Task: estimate the HSE06 result for the point defect Ni_Zn in chalcopyrite-type zinc silicon phosphide (1/8 substitution) (remark: doubtful: it includes the strain energy of another functional's geometry).
Answer: substitution energy E_sub 0.9 eV